First-principles data

Compound & Space group & Method & Remark & Highest phonon wavenumber at q = 0 (without LO–TO splitting) [1/cm] \\
\hline
In$_{4}$AsSb$_{3}$ & P$\bar{4}$m2 & PBE+D3(BJ) & without LO-TO splitting & 196 \\
CsSb$_{4}$F$_{13}$ & I$\bar{4}$ & SevenNet-0 (machine-learned potential) & without LO-TO splitting & 545 \\